DFT results

Formula	Space group	Case	Method	Remark	ΔE_sub [eV]
orthorhombic La2Pt3InGa4	No. 21	substitutional cadmium on the gallium site (Cd_Ga) (site 1 of 3), 1 of 12 replaced	rMS-RPBEl	doubtful: it includes the strain energy of another functional's geometry	1.3